- rhombohedral CrRu2Sn in R-3m, point defect Al_Sn, substituted fraction x = 1/8: PBEsol+DMFT largest lasting moment of a d shell in the paramagnet 2.729 μB, largest instantaneous moment of a d shell 3.114 μB
- β-O2Se, point defect H_O (site 3 of 3), substituted fraction x = 1/16: MACE-MPA-0+D3(BJ) (machine-learned potential) substitution energy 1.85 eV
- monoclinic SbScSe2Te in Cm, nanosheet, 3 monolayers: HSE06+D3(BJ) (remark: doubtful) work function 4.33 eV
- ZrRhSn in P-62c, Pb substituting for Sn, 1 in 12: r²SCAN lattice constant a 7.367 Å, lattice constant c 7.300 Å, mean distance from the doped site to its 4 nearest neighbours 2.766 Å, change in volume per atom 0.361 %